Simulation summary

At the MACE-MPA-0 (machine-learned potential) level, ordered BaZn0.5Cd0.5OSe (Pm) (remark: doubtful: the cell and its end members may not have kept one structure) shows an E_mix (ref. BaZnOSe and BaCdOSe, both Pm) of 8.370 meV atom⁻¹. At the MACE-MPA-0 (machine-learned potential) level, Ba4ZnCd3O4Se4 (Pm) (remark: doubtful: the cell and its end members may not have kept one structure) shows an E_mix (ref. BaZnOSe and BaCdOSe, both Pm) of 0.978 meV atom⁻¹.